Simulation summary

When a two-dimensional crystal of ScGaO<sub>3</sub> in P3m1, No. 156 (4-layer) is calculated with PBEsol (remark: doubtful: the k-mesh, or the interpolation on it, may be too coarse), the work function is 4.41 eV.
When the (110) surface of tetragonal WSi2 in I4/mmm (6.8 Å film) is calculated with LDA, the work function is 4.58 eV. As measured, WSi2 (I4/mmm) has a work function of 4.7 eV (300 K).
When a (10-10) slab of epsilon-TiO (t<sub>film</sub> = 15.6 Å) is calculated with PBE+rVV10L+U, the work function is 3.90 eV. In experiments on TiO (phase not stated), the work function is 4.7 eV (photoemission spectroscopy).
When a (11-20) slab of SnNiAuIn in P3m1, No. 156 (t<sub>film</sub> = 6.3 Å) is calculated with PBE, the work function is 4.39 eV.